{"formula": "Al₂PBi", "sg": "#166", "xc": "r2SCAN+D4", "spectral reflectance at 589 nm [%]": 46.94, "real part of the complex refractive index at 589 nm": 3.274, "589 nm extinction coefficient": 2.533, "real part of the complex refractive index at 193 nm": 0.833, "193 nm extinction coefficient": 2.595}
{"formula": "TaVPd", "sg": "#99", "case": "superlattice period 1 + 1", "xc": "revTPSS", "spectral reflectance at 589 nm [%]": 58.36, "589 nm extinction coefficient": 3.658, "real part of the complex refractive index at 193 nm": 1.204, "193 nm extinction coefficient": 2.547}
{"formula": "Pt₂Mg₃Ag₃", "sg": "#166", "case": "superlattice period 1 + 1", "xc": "LDA", "spectral reflectance at 589 nm [%]": 62.62, "real part of the complex refractive index at 589 nm": 2.044, "589 nm extinction coefficient": 3.551, "real part of the complex refractive index at 193 nm": 0.949, "193 nm extinction coefficient": 1.506}
{"formula": "W6SnPb", "sg": "Pm-3", "case": "1 + 1 superlattice", "xc": "PBEsol", "spectral reflectance at 589 nm [%]": 54.36, "real part of the complex refractive index at 589 nm": 4.195, "real part of the complex refractive index at 193 nm": 1.820, "193 nm extinction coefficient": 2.220}
{"formula": "MoRuCo", "sg": "#194", "xc": "PBEsol", "spectral reflectance at 589 nm [%]": 68.05, "real part of the complex refractive index at 193 nm": 0.838}
{"formula": "Sc₂Ti₂GaGe", "sg": "#129", "case": "superlattice period 2 + 2", "xc": "AM05", "spectral reflectance at 589 nm [%]": 52.97, "real part of the complex refractive index at 589 nm": 3.090, "589 nm extinction coefficient": 3.091, "real part of the complex refractive index at 193 nm": 1.658, "193 nm extinction coefficient": 2.644}
{"formula": "Nb₅Pd", "sg": "#123", "xc": "WC", "spectral reflectance at 589 nm [%]": 65.05, "real part of the complex refractive index at 589 nm": 2.898, "589 nm extinction coefficient": 4.239, "real part of the complex refractive index at 193 nm": 0.814, "193 nm extinction coefficient": 2.647}
{"formula": "TiSeS", "sg": "#74", "case": "superlattice period 1 + 1", "xc": "PBEsol", "spectral reflectance at 589 nm [%]": 37.50, "real part of the complex refractive index at 589 nm": 2.281, "589 nm extinction coefficient": 1.958, "real part of the complex refractive index at 193 nm": 0.955, "193 nm extinction coefficient": 1.620}
{"formula": "Sr4CdInSi2", "sg": "Pmm2", "case": "1 + 1 superlattice", "xc": "revTPSS", "spectral reflectance at 589 nm [%]": 44.24, "real part of the complex refractive index at 589 nm": 2.570, "589 nm extinction coefficient": 2.386, "real part of the complex refractive index at 193 nm": 0.988, "193 nm extinction coefficient": 1.541}
{"formula": "CrMoAs4", "sg": "P-6m2", "case": "1 + 1 superlattice", "xc": "LAK", "spectral reflectance at 589 nm [%]": 45.15, "real part of the complex refractive index at 589 nm": 4.348, "589 nm extinction coefficient": 1.762, "real part of the complex refractive index at 193 nm": 1.341, "193 nm extinction coefficient": 2.511}
{"formula": "LiNbO3-type zinc metagermanate", "sg": "#161", "xc": "HSE06+BSE", "spectral reflectance at 589 nm [%]": 12.05, "real part of the complex refractive index at 589 nm": 2.063}
{"formula": "titanium monotelluride", "sg": "#187", "xc": "r2SCAN-L", "spectral reflectance at 589 nm [%]": 43.33, "real part of the complex refractive index at 589 nm": 3.558, "589 nm extinction coefficient": 2.083, "real part of the complex refractive index at 193 nm": 1.613, "193 nm extinction coefficient": 1.825}